Compound, Symmetry, Theory, Result, experimental value
beryllium silicate, I-42d, r²SCAN, formation enthalpy -2.93 eV/atom, Be2SiO4 (R-3): formation enthalpy -2144.3 kJ/mol (298 K)
sodium trithiocarbonate, C2/c, r2SCAN+rVV10, atomic volume 20.7 Å3/atom, -